With PBEsol ΔSCF on HSE06 geometries, we obtain for a Zr atom (bonded to 1 H at 2.02 Å and 6 O at 2.15 to 2.33 Å; bonded to the added H; 1.5 Å into the orthorhombic Hf0.5Zr0.5O2 from the interface) at an O vacancy with added H (charge 0; spin moment 1 μB; 0.7 Å into the orthorhombic Hf0.5Zr0.5O2 from the interface) in a stack of (100)-oriented orthorhombic Hf₀.₅Zr₀.₅O₂ on amorphous SiO₂ (remark: atoms' shifts narrowly missed their lab check; one small model of the interface; the alloy is an ordered stand-in) a Zr 3d binding-energy shift excluding final-state screening, vs. the same atom with no defect of -0.19 eV and a final-state contribution to the Zr 3d core-level shift relative to the same atom without the defect of -0.85 eV.